## NbN (space group Cmcm), on the lattice of MoN
r2SCAN meta-GGA results
N(E) within ~0.4 eV of EF: 0.313 states/eV per atom

## Bi1 Na1 Rb2 (space group #194)
DFT (PBEsol) results
V/N: 42.5 Å³/atom